Compound; Space group; Functional; Result
tetragonal Nb5Ge3; -; r2SCAN; energy of formation -0.5 eV per atom
Bi2Al4O9; Pbam; DD-RSH-CAM with spin-orbit coupling; computed band gap 5.1 eV